At the DFT-r2SCAN level, the (110) face of copper zinc fluoride CuZnF4 (space group No. 15) (terminated by F over half a plane of Cu and F, from the bulk band edges) shows a CBM depth below vacuum of 5.4 eV.

According to DFT-HSE06, the (0001) face of cesium gold selenide CsAu3Se2 (space group No. 164) (terminated by half a plane of Cs over Se, from the bulk band edges) has a CBM depth below vacuum of 1.9 eV.

According to r²SCAN+U, the (11-1) surface of MgMn2O4 (space group Cm) (ending in half a plane of Mg over 2 O, from the bulk band edges) has a CBM depth below vacuum of 3.8 eV.

According to DFT-HSE06, La3NOSe2 (010) (space group No. 12) (terminated by La3NOSe2 over La3NOSe2, from the bulk band edges) has a CBM depth below vacuum of 2.0 eV.